First-principles data

| Crystal | Symmetry | Theory | Theoretical density [g/cm^3] | Formation energy ΔEcp relative to the most competing phases [meV per atom] | Cohesion energy [eV atom⁻¹] | Fermi-level density of states [per eV per atom] |
|---|---|---|---|---|---|---|
| Sc3GaBr3 | Pm-3m | r2SCAN+rVV10 | 4.54 | 83 | 4.17 | 0.27 |